First-principles data

| crystal | space group | case | method | remark | result |
|---|---|---|---|---|---|
| shorted Hf0.5Zr0.5O2-based FeCAP (Pca21 phase, (001) orientation) with CoSi2(001) electrodes terminated by silicon | - | 8 cation planes thick, ordered alloy, fluorite-type CoSi2 strained to fit the film, abrupt single-domain model, polarization counted from cubic fluorite, with 1/2 O added and 1/2 H added for each outermost cation at its top interface, polarized away from the top interface | r2SCAN+rVV10 | not checked against measurements | average out-of-plane polar cation–anion displacement in the bulk 0.29 Å |
| monoclinic ZrO2 | P21/c | Mg on Zr's site next to Ti on Zr's site, charge 0 | DFT (r2SCAN) | such values missed their lab check, which had only other elements | initial-state shift in Zr 3d core-electron binding energy (ΔCEBE) from its perfect-crystal value, for a single atom 3.8 Å from the defect center -0.11 eV; initial-state shift in Zr 3d core-electron binding energy (ΔCEBE) from its perfect-crystal value, for a single atom 4.9 Å from the defect center 0.20 eV |
| monoclinic HfO2 | - | pair made of substitutional niobium on the hafnium site and an interstitial hydrogen atom, total magnetic moment 0 μB for q = +2 and 1 μB for q = +1, metastable configuration at q = +1 | HISS | the pair isn't bound at some charges; this method missed its lab check | (+/2+) level relative to the valence band maximum 3.94 eV; (+/2+) level's depth below the conduction band minimum 2.64 eV |
| α-cristobalite SiO2(101) with 4.9 single silanols per nm² | - | band of the antisymmetric Ge-O stretch of OH bonded to Ge (one mode per cell) at the reacting site before the step Ge-O-H* + Hf(NMe2)4 → Ge-O-Hf(NMe2)3* + HNMe2 (earlier: GeCl4 binds at O-H and loses Cl as HCl, then H2O replaces the grafted group's Cl with OH, releasing HCl (three times)), 1.6 nm² cell | rev-vdW-DF2 | not checked against measurements | IR band intensity per simulation cell (electric field along the surface normal) 71 km/mol |
| TiSi2 | Fddd | free-standing 2.98 nm thick (001) film, with a the shortest axis and c the longest, 14 atomic layers, with 5.1 F atoms/nm² adsorbed in an ordered layer on the top face | DFT (r2SCAN) | not checked against measurements | E_ads per F atom (vs. ½ F2, negative = exothermic, ZPE excluded) -4.66 eV |
| amorphous ternary oxide containing indium and gallium in a mole ratio of 1 to 5 | - | Ga atom (bonded to 4 O at 1.80 to 1.86 Å), quenched structure 5, no defects | HSE06 on r2SCAN geometries | such values missed their lab check; a learned potential made the glass | ⁷¹Ga quadrupolar coupling constant C_Q 11.2 MHz |
| 4H-SiC | P63mc | Cl on C's site, 4H polytype, charge +2, Cs symmetry, atom: the defect's Cl, with 4 Si as neighbours | DFT (r2SCAN) | - | single-atom spring constant k_max along the stiffest direction with all other atoms clamped 11.4 eV/Å²; middle eigenvalue of the on-site force-constant matrix with all other atoms held fixed 11.1 eV/Å²; on-site force constant along the softest direction (all other atoms fixed) 8.99 eV/Å² |
| InP(110) (clean surface) | - | Si atom (bonded to N and 3 C) of intact adsorbed SiMe3(NMe2), θ = 0.68 nm⁻² | PBEsol ΔSCF on r2SCAN+rVV10 geometries | its lab check passed, but had no case like this | Si 2p3/2 core-level binding energy (CLBE, from the surface's pre-adsorption vacuum level, aligned to one measured peak) 106.03 eV |
| reaction cyclo[CH(SiI2)CHCHCHCH]* → cyclo[CH(SiI)CHCHCHCH]* + I* on Si-terminated Mo5Si3(110) | - | - | harmonic transition-state theory on r2SCAN+rVV10//rev-vdW-DF2 | the same calculation in rev-vdW-DF2 missed its lab check on barriers; a bond is so stretched that an adsorbate may be little more than its pieces; only an estimate, as no saddle converged | base-10 logarithm of the per-site reverse rate constant in s⁻¹ at 300 °C and unit coverages 2.9 |
| β-Si3N4 | - | pair made of silicon on the nitrogen site and silicon on the nitrogen site, charge +1, spin 1/2, on the N site with 3 Si at a mean 1.73 Å and the N site with 3 Si at a mean 1.73 Å, about C3 symmetry, nucleus: N with 3 Si at 1.71 to 1.72 Å, 3.14 Å from the atom with the most spin, mean of 3 alike | PBEsol on HSE06 geometries | this charge is never the stable one | isotropic hyperfine parameter A_iso of ¹⁴N -0.45 MHz; dipolar hyperfine coupling T of ¹⁴N (A∥ = A_iso + 2T) 0.33 MHz; e²Qq/h (¹⁴N) -1.74 MHz; N↑ − N↓ in the atom's Voronoi cell 0.004 electrons |
| a shorted capacitor of tetragonal (P4mm) BaTiO3 (001) between Pt(001) electrodes | - | 17 cation planes thick, ending in BaO, fcc Pt strained to fit the film, abrupt single-domain model, with Ca in place of all the outermost cations at its top interface, polarized away from the top interface, at the interface that the polarization points away from | r2SCAN+rVV10 | not checked against measurements | number of contacts per unit area between film O and electrode Pt atoms 6.4 per nm²; min. contact length (film O to electrode Pt) 2.01 Å; average O(film)–Pt(electrode) contact distance 2.01 Å; number of contacts per unit area between film Ca and electrode Pt atoms 31.8 per nm²; min. contact length (film Ca to electrode Pt) 2.81 Å; average Ca(film)–Pt(electrode) contact distance 3.56 Å |
| cubic BAs | - | substitutional yttrium on the boron site, defect charge +2, Y in a relaxed off-site position, scattering by free carriers excluded, 1e20 defects per cm³ | HSE06 (partly with r2SCAN force constants) + T-matrix and Boltzmann transport | the same calculation in r2SCAN missed its lab check on dopants that give free carriers; rough, as its electronic state depends on the k-points; the force constants are rough | lattice thermal conductivity at 300 K with a boundary scattering length of 20 nm 15.2 W/(m·K); lattice thermal conductivity at 300 K with a boundary scattering length of 100 nm 30.4 W/(m·K); lattice thermal conductivity at 300 K with a boundary scattering length of 1000 nm 44.7 W/(m·K) |
| amorphous Ga-Zn oxide (Ga:Zn = 1:2) | - | Ga atom (bonded to 4 O at 1.83 to 1.93 Å), defect-free, quenched sample 7 | HSE06 on r2SCAN geometries | such values missed their lab check; a learned potential made the glass | ⁷¹Ga quadrupolar coupling constant C_Q 11.9 MHz |
| MgO | Fm-3m, No. 225 | substitutional gallium on the magnesium site, N↑ − N↓ equivalent to 0 μB at q = +1 and 1 μB at q = 0 | hybrid DFT (HSE06) | one charge is never the lowest (negative U); such values missed their lab check | Franck–Condon energy E_FC in final charge state +1, from the ground-state geometry of initial charge state 0 1.82 eV; Huang–Rhys factor in charge state +1, starting from the geometry of charge state 0 24; effective vibrational quantum ħΩ at charge +1 along the generalized coordinate Q between charge states +1 and 0 71 meV; effective vibrational quantum ħΩ at charge 0 along the generalized coordinate Q between charge states +1 and 0 64 meV; photoluminescence linewidth at 0 K for recombination of a valence-band hole with the defect in charge state 0 0.85 eV |
| hexagonal BN | - | pair made of nitrogen on the boron site and substitutional oxygen on the nitrogen site, at the measured lattice, charge 0, spin 1/2, about Cs symmetry, nucleus: N with 2 N at 1.39 Å, part of the defect and with the most spin | DD-PBE0 on HSE06 geometries | - | isotropic hyperfine parameter A_iso of ¹⁴N 42.9 MHz; dipolar hyperfine coupling T of ¹⁴N (A∥ = A_iso + 2T) 41.2 MHz; e²Qq/h (¹⁴N) 4.61 MHz; N↑ − N↓ in the atom's Voronoi cell 0.681 electrons |
| a-In–Ga–Zn–O with cation ratio In:Ga:Zn = 4:2:3 | - | O atom (neighbours Ga at 1.93 Å (which has 3 O), Zn at 2.06 Å (5 O), In at 2.11 Å (6 O), In at 2.30 Å (6 O); 3.07 Å from the defect) at an O vacancy (charge 0; the missing O was bonded to 1 In, 1 Ga and 1 Zn; nearest metals Ga at 1.7 Å, Zn at 1.9 Å, In at 2.4 Å, Zn at 3.0 Å and Zn at 3.5 Å) | HSE06 ΔSCF on r2SCAN geometries | not checked against measurements; a learned potential made the glass | O 1s binding energy relative to the average for oxygen in the defect-free film -0.33 eV |
| reaction Ru(tmm)(CO)3* → Ru(tmm)(CO)2* + CO* on Ru(10-15) precovered with 2.4 tmm per nm² | - | 1.69 nm² cell, tmm: trimethylenemethane | rev-vdW-DF2 | this method missed its lab check on clean surfaces' barriers; a ligand is bound by another atom than usual | activation energy from the adsorbed reactant 0.05 eV |
| NbC | Fm-3m, No. 225 | substitutional silver on the niobium site, chemical-potential range limited by precipitation of the pure elements or by vacancies forming spontaneously, without other compounds as competing phases | DFT (r2SCAN) | not checked against measurements | solution energy of Ag under Nb-rich conditions, relative to bulk Ag 4.52 eV; solution energy of Ag under C-rich conditions, relative to bulk Ag 4.46 eV |
| amorphous In-Ga-Zn oxide (In:Ga:Zn = 10:1:1) | - | In atom (bonded to 5 O at 2.02 to 2.32 Å), defect-free, quenched sample 7 | DFT (r2SCAN) | such values missed their lab check, which had only other elements; a learned potential made the glass | QCC C_Q for In-115 239 MHz; quadrupolar asymmetry parameter η_Q 0.61 |
| dimerized Ge(100)-(2×1) with one OH at the same end of every dimer in the row and one H at the opposite end | - | etch step (*Ge)2(*GeH)Ge(OH) + H2O(g) → (*Ge)(*GeH)Ge(OH)2 + *GeH (H2O breaking the Ge-Ge back bond), the Ge whose 2.45 Å bond is severed, initially bonded to O (1.80 Å) and Ge (2.44, 2.45, 2.52 Å), simulation cell of 1.28 nm² | r2SCAN+rVV10 | - | outward dipole moment of the cell at the TS relative to the unreacted surface 0.17 e Å; net charge on the reacting O atom at the transition state from Hirshfeld population analysis -0.21 e; net charge on the reacting H atom at the transition state from Hirshfeld population analysis 0.02 e; change Δp in the outward component of the cell's electric dipole moment from the starting surface to the final state with products adsorbed -0.03 e Å |
| anatase TiO2 supercell of 16 formula units with 1 Be and 2 Sb substituting for Ti | - | lowest-energy config. found, stress σ = 0, s.g. P1, ideal anatase axes a ≤ b | DFT (LDA) | not checked against measurements; includes local shifts around the defects | average a-axis polar displacement of titanium atoms 0.003 Å; site-averaged Ti polar displacement δ_b 0.014 Å; mean polar displacement Δ_Ti along c 0.018 Å |
| gaseous Pt((CH3)3CNH)(acac) | - | acac: acetylacetonate | ωB97X-D3(BJ) | - | magnitude of the dipole moment 1.00 D |
| bare Si(111), with adatoms and rest atoms (2×2) | - | Br atom (bonded to Si of the surface) of reacted HBr (split into Br (on Si) and H (on Si)), coverage 0.65 per nm² | r2SCAN ΔSCF on r2SCAN+rVV10 geometries | not checked against measurements; the real surface's full reconstruction is left out; other products may be lower | E_B(Br 3d5/2) − E_B(Br 3d5/2, Br bonded to H in HBr gas) -3.46 eV; initial-state contribution to the Br 3d5/2 core-level shift relative to Br bonded to H in gas-phase HBr -0.42 eV; final-state contribution to the Br 3d5/2 core-level shift relative to Br bonded to H in gas-phase HBr -3.04 eV |
| SnO2 in non-crystalline form | - | reaction Sn-O + HCl → Sn-Cl + H-O of one molecule with one Sn-O bond, single typical site: bond length 2.05 Å, Sn under attack with 6 O neighbors, departing O with 3 Sn neighbors and angles to the bond of 102° and 130° | r2SCAN+rVV10 | this method missed its lab check on reaction energies; a learned potential made the glass; other bonds change too; the search is unsure in glasses with a metal; the molecule falls apart with no barrier; includes a lasting rearrangement of the glass | E(product) − E(empty glass) − E(free molecule) 2.07 eV |
| AlSb | F-43m, No. 216 | under (111)[11-2] shear, all other stress components relaxed | DFT (r2SCAN) | - | bond distance r_Al–Sb (bond with the largest elongation, shear strain 38.5%) 2.745 Å; bond distance r_Al–Sb (bond with the largest elongation, shear strain 42%) 2.752 Å; bond distance r_Al–Sb (bond with the largest elongation, shear strain 45.5%) 2.758 Å |
| a-In–Ga–Zn–O with cation ratio In:Ga:Zn = 2:1:3 | - | O atom (bonded to 1 In, 1 Ga and 2 Zn; to 1 Ga and 2 Zn without the defect; 2.61 Å from the defect) at two interstitial H from a split H2 (charge 0; as one H on metal and a hydroxyl; the metals nearest to either H are Zn at 1.7 Å, Zn at 1.8 Å, Zn at 2.2 Å, In at 2.6 Å and In at 2.8 Å) | HSE06 on r2SCAN geometries | such values missed their lab check; a learned potential made the glass | ¹⁷O C_Q -1.93 MHz |
| InN (P63mc) at a doping level of 2.0×10²¹ cm⁻³ (6.25% substitution of N by Te) | - | periodic charge-neutral doping, pristine r2SCAN lattice constants, SOC not included | DFT (r2SCAN) | the same calculation in HSE06 missed its lab check | optical bandgap increase of the undoped host with as many excess electrons in a homogeneous neutralizing background 2.300 eV; optical effective mass m*_opt of the dopant-free host with as many extra electrons and a uniform neutralizing background 0.577 m₀; unscreened plasma energy E_p of the undoped host with an equal conduction-electron density on a uniform positive background 2.19 eV |
| elementary step Al(N(CH3)2)2* + RuF5* → Al(N(CH3)2)2F* + RuF4* on RuAl(110) with mixed Al/Ru termination | - | - | rev-vdW-DF2 | a lower path, on which other bonds change too, may exist | Ru–F distance in the transition state, breaking bond 2.01 Å; aluminum-fluorine distance in the activated complex (bond being formed) 2.98 Å; abs(ν_imag) at the TS, rigid slab 121 cm^-1; total net Bader charge of the adsorbed species in the TS geometry -2.16 e; ZPE(TS) − ZPE(reactant state) 0.08 eV |
| cubic Y2O3 | - | pair made of substitutional nitrogen on the oxygen site and an yttrium-site vacancy, charge +1, C1 symmetry, atom: the defect's N, with 2 O and 2 Y as neighbours | DFT (r2SCAN) | the defect has a further local mode, which wasn't calculated | single-atom spring constant k_max along the stiffest direction with all other atoms clamped 35.7 eV/Å²; middle eigenvalue of the on-site force-constant matrix with all other atoms held fixed 23.2 eV/Å²; on-site force constant along the softest direction (all other atoms fixed) 2.18 eV/Å² |
| one N atom on free-standing monolayer h-BN, single B vacancy with 3 rim atoms replaced by O | - | where it comes down on the surface | r2SCAN+rVV10 | - | d_⊥ from the sheet midplane 2.65 Å; N Bader charge -0.01 e; μ_N (PAW sphere) 2.07 μB; distance d(N–O) from the guest N to the sheet's closest O 3.07 Å; maximum displacement of the membrane atoms 0.03 Å; net spin magnetic moment μ_s 3 μB |
| OH on Rh(111) with 2.5 Me-amd nm⁻² preadsorbed | - | 1.57 nm² cell, Me-amd: N,N'-dimethylacetamidinate | rev-vdW-DF2 | this method missed its lab check on clean surfaces | formation energy ΔE_f with respect to gaseous H2O and H2 -0.06 eV |
| interstitial O near the interface of SiO2 on Si(001) (model 3) | - | 6.7 Å into the Si from interface 2, bonded to 2 Si at charge 0 | hybrid DFT (HSE06) | one site in one model; shallow levels aren't counted | defect charge stable across the Si bandgap 0.00 e |